First-principles data

DFT-r2SCAN gives Ga3CuO6 (P-1) a calculated minimum direct energy gap of 1.09 eV. r²SCAN+rVV10 gives SnSc2O5 (Cmcm) a calculated minimum direct energy gap of 4.40 eV. DFT-HSE06 predicts that C2F4 (P21/c) has a calculated minimum direct energy gap of 6.46 eV. r²SCAN+U gives ordered CoI0.5Br1.5 (P222_1) a calculated minimum direct energy gap of 2.69 eV. DFT-r2SCAN gives Zn2BaAsP (P2_1/c) a calculated minimum direct energy gap of 0.85 eV. DFT-HSE06 gives Ag2MgSiTe4 (I-4) a calculated minimum direct energy gap of 1.78 eV. DFT-HSE06 gives InZr3F13 (P-3m1) a calculated minimum direct energy gap of 4.37 eV. DFT-HSE06 predicts that NbPdBiBaO6 (R3) has a calculated minimum direct energy gap of 3.01 eV, a mass density of 7.39 g/cc and a signed distance to the hull of all other phases (positive above) of 161 meV per atom. DFT-HSE06 gives VO (Pmmn) a calculated minimum direct energy gap of 3.59 eV, a mass density of 5.64 g/cc and a signed distance to the hull of all other phases (positive above) of -39 meV per atom. When VO (rock-salt, Fm-3m) is measured, the density is 5.758 g/cm³ (287 K). r²SCAN+rVV10 predicts that Ge2SiP4 (Pbam) has a calculated minimum direct energy gap of 1.01 eV. DFT-r2SCAN gives RbInGeCl6 (P-1) a calculated minimum direct energy gap of 3.68 eV. DFT-HSE06 predicts that PaInO4 (P2/c) has a calculated minimum direct energy gap of 4.89 eV. r²SCANh predicts that V3O4 (I4_1/amd) has a calculated minimum direct energy gap of 1.22 eV and a mass density of 4.83 g/cc. r²SCAN+U predicts that GaInNi2O5 (P1) has a calculated minimum direct energy gap of 1.87 eV. DFT-HSE06 gives PaLaBa2O6 (Fm-3m) a calculated minimum direct energy gap of 5.02 eV. DFT-HSE06 gives SbAsS3 (Pnma) a calculated minimum direct energy gap of 2.02 eV. DFT-HSE06 predicts that In2MgCu2S5 (Cm) has a calculated minimum direct energy gap of 1.30 eV, a mass density of 4.12 g/cc and a signed distance to the hull of all other phases (positive above) of 19 meV per atom. DFT-HSE06 gives AlScMgO4 (R3m) a calculated minimum direct energy gap of 6.11 eV. DFT-HSE06 predicts that Fe2CdTe4 (P2_1) has a calculated minimum direct energy gap of 1.43 eV and a calculated E_g (with SOC) of 1.35 eV. DFT-HSE06 gives aluminum phosphate (AlPO4) (P4/m) a calculated minimum direct energy gap of 6.23 eV. r²SCAN+rVV10 gives Zr2SnO6 (P21/c) a calculated minimum direct energy gap of 3.82 eV. DFT-HSE06 predicts that AlMn3NaO8 (R-3m) has a calculated minimum direct energy gap of 3.74 eV, a mass density of 4.22 g/cc and a signed distance to the hull of all other phases (positive above) of 84 meV per atom. DFT-r2SCAN gives MoNb2O6 (P2_1/c) a calculated minimum direct energy gap of 0.69 eV. DFT-HSE06 gives Na4CaCd3Zr2O10 (P-1) a calculated minimum direct energy gap of 4.27 eV, a mass density of 5.26 g/cc and a signed distance to the hull of all other phases (positive above) of 22 meV per atom. r²SCAN+U gives double perovskite IrFeLa2O6 a calculated minimum direct energy gap of 1.26 eV. DFT-HSE06 gives CdNa4O3 (P2_1/c) a calculated minimum direct energy gap of 2.61 eV and a calculated E_g (with SOC) of 2.60 eV. r²SCAN+rVV10 predicts that Be2Zn2CdTe5 (I-42d) has a calculated minimum direct energy gap of 2.34 eV. r²SCANh predicts that RhN3O6 (R-3) has a calculated minimum direct energy gap of 3.18 eV, a mass density of 3.52 g/cc and a signed distance to the hull of all other phases (positive above) of 26 meV per atom. DFT-HSE06 predicts that LiBe4BN4 (Pmmn) has a calculated minimum direct energy gap of 4.33 eV. r²SCAN+rVV10 predicts that PtY2Se4 (P4_2/n) has a calculated minimum direct energy gap of 1.20 eV. DFT-r2SCAN predicts that WHf3N6 (P222_1) has a calculated minimum direct energy gap of 1.26 eV. HSEsol gives CsBPO4F (P213) a calculated minimum direct energy gap of 8.17 eV and a mass density of 3.76 g/cc.